| formula | space group | case | method | net magnetization [Bohr magnetons per atom] |
|---|---|---|---|---|
| Mn-Fe-Co-Ga compound MnFeCo4Ga2 | R3m, #160 | +3.6% biaxial strain in the (11-20) plane | r2SCAN | 1.3 |